DFT results

[PET-OMat-S (machine-learned potential)] CuRh2Mo in Pmmm: shear modulus (VRH average) = 106.3 GPa, E_Hill = 275.2 GPa, ν (Hill average) = 0.295, polycrystalline longitudinal elastic wave velocity vl = 5.792 km s⁻¹, polycrystalline transverse sound velocity = 3.124 km s⁻¹, elastic Debye temperature θD = 431.5 K
[GGA-PBEsol] GaAuTi in F-43m: shear modulus (VRH average) = 49.60 GPa, E_Hill = 132.4 GPa, elastic stiffness constant C11 = 173.8 GPa, elastic stiffness constant C12 = 113.8 GPa, elastic stiffness constant C44 = 69.39 GPa
[PET-OMAD-S (machine-learned potential)] Ta2Zr2CN in P3m1: shear modulus (VRH average) = 79.25 GPa, E_Hill = 207.3 GPa, elastic stiffness constant C11 = 325.5 GPa, elastic stiffness constant C12 = 95.18 GPa, elastic stiffness constant C13 = 112.6 GPa, elastic stiffness constant C33 = 327.5 GPa
[PET-MAD-S 1.6 (machine-learned potential)] BiCaBaF in P4/nmm: shear modulus (VRH average) = 18.56 GPa, E_Hill = 46.85 GPa, elastic stiffness constant C11 = 60.10 GPa, elastic stiffness constant C12 = 16.30 GPa, elastic stiffness constant C13 = 23.98 GPa, elastic stiffness constant C33 = 47.19 GPa